Computed values

[r2SCAN] tetragonal MgZrN2 [I4_1/amd, #141]: electron density-of-states effective mass = 0.40 m0, minimum directional electron effective mass = 0.21 m0, m*_e along the heaviest axis = 1.51 m0, energy of the next band above the CBM at the same k-point, relative to the CBM = 2.16 eV, valence-band DOS effective mass = 1.30 m0, m_h* along the lightest direction = 0.52 m0
[r2SCAN] AcRhF6 [R-3], temperature: 300: four-phonon contribution to the total scattering rate of heat-carrying phonons at room temperature (BTE, r2SCAN) = 6 %, phonon mean free path at 50% cumulative lattice thermal conductivity at room temperature (BTE, r2SCAN) = 10.3 nm